PdAlS2 in No. 11 was studied in r²SCAN, where its shear modulus G equals 29 GPa and its modulus of elasticity in tension equals 77 GPa. SrPtP in P-6m2 was studied in r²SCAN, where its mass density equals 7.90 g/cm³, its ΔE vs. competing phases equals 13 meV atom⁻¹, its cohesive energy Ec equals 4.86 eV per atom and its DOS at EF equals 0.38 per eV per atom. Within r2SCANh, AgCuSiS3 in No. 4 is found to have a volume per atom of 19.3 Å^3/atom. Within r²SCAN, PdPtCuGa in No. 119 is found to have a shear modulus G of 65 GPa and a modulus of elasticity in tension of 176 GPa. Ra2MgTeO6 in No. 186 was studied in HSE, where its calculated bandgap energy equals 4.38 eV. Within r2SCAN+U+rVV10, CoRuCl6 in No. 146 is found to have a net magnetization of 0.12 μ_B/atom. Within HSE, cubic Cs2SnBr6 is found to have a calculated bandgap energy of 2.17 eV. Rb2MgPdF6 in I4/mmm was studied in HSE, where its calculated bandgap energy equals 3.50 eV. Within r2SCAN+U, ordered K0.5Na0.5MoF3 in No. 139 is found to have a max. atomic moment of 2.22 μ_B, a magnetization of 0.00 T and a lowest energy among non-FM spin configurations, referenced to FM of -75 meV per magnetic atom. Within r²SCAN, Lu2O2(SO4) in No. 15 is found to have a mass density of 7.87 g/cm³, a ΔE vs. competing phases of -12 meV atom⁻¹ and a cohesive energy Ec of 6.07 eV per atom. Within GGA-PBE, Sr2IrH5 in No. 129 is found to have a net magnetization of 0.00 μ_B/atom. Within r2SCAN+rVV10, KPbP in No. 160 is found to have a mass density of 4.99 g/cm³ and a cohesive energy Ec of 2.91 eV per atom.